DFT results

* hexagonal PtPd₅ in P6̄m2, at the lattice parameters of PtAg₅: LDA (VWN) density of states N(E) averaged over approximately EF ± 0.2 eV 2.680 states/eV per atom
* Mg2GeO4 in Fd-3m, +2.4% uniaxial strain along [001]: rigid-ion Morse (force field) energy relative to the unstrained structure 3.105 meV per atom, σ_uniaxial (tensile > 0) 3.967 GPa
* tetragonal TaWIr₆ in P4/mmm: r2SCAN+rVV10 formation energy per atom -0.5 eV/atom
* monoclinic Al₂BiSbTe₄ in P2/m: HSE06 density of states N(E) averaged over approximately EF ± 0.2 eV 0.373 states/eV per atom
* rhombohedral ZrGe₂N₄ in R3m: PBEsol isotropic shear modulus μ (Hill approximation) 76.02 GPa, Young's modulus (Voigt–Reuss–Hill average) 200.8 GPa, stiffness matrix element C11 321.6 GPa, stiffness matrix element C12 155.4 GPa, stiffness matrix element C13 126.4 GPa
* monoclinic Hf₂ZrTi₃N₆ in C2/m, [100] axis strained uniaxially by +1.6%: HSE06 density of states N(E) averaged over approximately EF ± 0.4 eV 0.317 states/eV per atom, energy relative to the unstrained structure 3.127 meV per atom, σ_uniaxial (tensile > 0) 5.939 GPa
* hexagonal ordered Ta₀.₅Nb₀.₅Te in P6̄2m: HSE12 calculated energy gap 0.0 eV
* rhombohedral Sr₃Ca₃SnS₈ in R3̄m: LDA (remark: doubtful: it includes the strain energy of another functional's geometry) formation energy per atom -1.9 eV/atom
* Ta2W3Ge in R-3m: PBEsol stiffness matrix element C33 450.6 GPa, stiffness matrix element C44 98.34 GPa, ħω_p (directional average) 3.049 eV, intraband plasma frequency ωp (E ∥ ab) 2.925 eV, intraband plasma energy for polarisation parallel to the c axis 3.282 eV, direction-averaged ρλ 28.55 10⁻¹⁶ Ω m²
* tetragonal La₂RhCuC in P4/mmm, at the lattice parameters of La₂RhAuC: PBEsol density of states N(E) averaged over approximately EF ± 0.2 eV 0.479 states/eV per atom, ħω_p (directional average) 3.864 eV, intraband plasma frequency ωp (E ∥ ab) 3.661 eV, intraband plasma energy for polarisation parallel to the c axis 4.239 eV, direction-averaged ρλ 18.26 10⁻¹⁶ Ω m², in-plane ρλ product 19.70 10⁻¹⁶ Ω m²
* tetragonal Co₂PtNi in I4/mmm: rMS-RPBEl density of states N(E) averaged over approximately EF ± 0.2 eV 0.734 states/eV per atom, mean Fermi speed 4.144 10⁵ m/s, spin polarization P close to the Fermi level -55.61 %, largest local spin magnetic moment μ_spin 1.971 Bohr magnetons
* monoclinic Rb₂NaRhI₄Br₂ in C2/m: r²SCAN average volume per atom 38 A^3/atom
* hexagonal titanium(II) selenide in P6₃/mmc, [0001] axis strained uniaxially by +0.5%: PBEsol mean strain normal to the load axis -0.177 %
* orthorhombic Rb₂PdF₂Br₂ in Pmm2: PBEsol (remark: doubtful) hole effective mass mh* harmonically averaged over directions 2.932 m₀
* trigonal VPtS₂Se₂ in P3m1: rVV10 (remark: without LO-TO splitting) highest optical phonon frequency at Γ 311 cm⁻¹
* tetragonal CuPt₄ in I4/m: MACE-MPA-0 (machine-learned potential) (remark: without LO-TO splitting) highest optical phonon frequency at Γ 171 cm⁻¹
* tetragonal TaNi₂Si₂ in I4/mmm: SG4 bulk modulus B0 219 GPa
* orthorhombic Ti₆Cd₂Cu in Fmmm: PET-MAD-S 1.6 (machine-learned potential) average volume per atom 17 A^3/atom
* hexagonal argon in P6₃/mmc, pressure: 3 GPa: PET-MAD-S 1.6+D3(BJ) (machine-learned potential) average volume per atom 27 A^3/atom
* Au2HgSiSSe3 in Cm: BEEF-vdW shear sound speed (polycrystalline) 0.966 km s⁻¹, Debye temperature (elastic) 106.3 K
* baddeleyite-type TiO2 in P21/c: r2SCANh calculated smallest direct gap 3.688 eV [experimental value: TiO2 (anatase, I41/amd): smallest direct gap = 3.5 eV]
* ZnSe in Fm-3m: HSE06 density of states N(E) averaged over approximately EF ± 0.2 eV 0.157 states/eV per atom, mean Fermi speed 3.835 10⁵ m/s
* tetragonal Ca₃Ag₂Si in P4/mmm: MACE-MPA-0 (machine-learned potential) isotropic shear modulus μ (Hill approximation) 18.78 GPa, Young's modulus (Voigt–Reuss–Hill average) 48.19 GPa, stiffness matrix element C11 51.13 GPa, stiffness matrix element C12 29.21 GPa, stiffness matrix element C13 29.65 GPa, stiffness matrix element C33 54.35 GPa
* stannite Ag₂CdSnS₄: SevenNet-0+D3(BJ) (machine-learned potential) formation energy per atom -0.4 eV/atom [experimental value: Ag2CdSnS4 (phase not stated): formation enthalpy = -383.3 kJ/mol (298 K)]